## B1 LaTe, at 3 GPa
GGA-PBEsol results
electron-phonon resistivity at 300 K: 20.9 μΩ cm
experiment: LaTe (NaCl type, Fm-3m) at ambient pressure: resistivity = 50 μΩ cm